Simulation summary

Calculations on the O adatom on Cp-covered Ru(0001) (1.9 Cp nm⁻²) (1.59 nm² of surface per periodic cell) with rev-vdW-DF2 (remark: this method missed its lab check on clean surfaces; the clean surface's cell may differ in width) yield a change in E_ads with respect to the pristine surface (positive = less strongly bound) of 0.06 eV.